Calculated properties

HSE06 hybrid DFT gives a single vacancy paired with a substitutional Al atom in c-Si (charge -2, spin 1/2, about C2h symmetry, nucleus: Si with 4 Si at 2.35 to 2.36 Å, 3.97 Å from the atom with the most spin, mean of 4 alike) (remark: the isotropic part lacks core polarization) an isotropic part of the ²⁹Si hyperfine tensor of -7.62 MHz and a ²⁹Si dipolar hyperfine coupling T (A∥ = a_iso + 2T) of -2.06 MHz.